Q: What does PBEsol give for a sheet of CuO (on the lattice of SnO) (remark: doubtful)?
A: The height between the outermost atoms is 0.549 Å.